{"formula": "amorphous InZnO_x (In/Zn = 1/2)", "case": "Zn atom (bonded to 4 O; 2.38 Å from the defect) at interstitial H (charge -1; as a hydroxyl; nearest metals Zn at 2.4 Å, Zn at 2.5 Å, In at 2.9 Å, Zn at 3.0 Å and In at 3.1 Å)", "xc": "r²SCAN", "remark": "not checked against measurements; a learned potential made the glass; it may ionize in a larger cell; metals trap two of the electrons, and in HSE06 such forms are almost never as stable as charge +1; includes a lasting rearrangement of the glass; without the cell's charged background, about 0.2 eV higher per unit of positive charge; with the core hole its sign may differ", "Zn 1s XPS binding energy shift (initial-state approximation) referenced to the mean of all Zn sites in the defect-free film [eV]": -0.18, "initial-state ΔBE(Zn 1s) vs. the same atom without the defect [eV]": -0.22}
{"formula": "amorphous GaZnO_x (Ga/Zn = 1/5)", "case": "Zn atom (bonded to 3 O; 3.60 Å from the defect) at an O vacancy (charge +2; the missing O was bonded to 1 Ga and 3 Zn; nearest metals Ga at 2.0 Å, Zn at 2.1 Å, Zn at 2.6 Å, Zn at 2.7 Å and Ga at 3.2 Å)", "xc": "r²SCAN", "remark": "not checked against measurements; a learned potential made the glass; without the cell's charged background, about 0.2 eV higher per unit of positive charge; with the core hole its sign may differ", "Zn 1s XPS binding energy shift (initial-state approximation) referenced to the mean of all Zn sites in the defect-free film [eV]": 0.33, "initial-state ΔBE(Zn 1s) vs. the same atom without the defect [eV]": -0.31}
{"formula": "amorphous In-Ga-Zn oxide (In:Ga:Zn = 2:1:3)", "case": "Zn atom (bonded to 5 O; to 4 O without the defect; 2.34 Å from the defect) at interstitial H (charge -1; as a hydroxyl; nearest metals Zn at 2.3 Å, Zn at 2.4 Å, Zn at 2.5 Å, Zn at 2.6 Å and In at 2.8 Å)", "xc": "r²SCAN", "remark": "not checked against measurements; a learned potential made the glass; metals trap two of the electrons, and in HSE06 such forms are almost never as stable as charge +1; includes a lasting rearrangement of the glass; without the cell's charged background, about 0.2 eV higher per unit of positive charge; with the core hole its sign may differ", "Zn 1s XPS binding energy shift (initial-state approximation) referenced to the mean of all Zn sites in the defect-free film [eV]": -0.35, "initial-state ΔBE(Zn 1s) vs. the same atom without the defect [eV]": -0.55}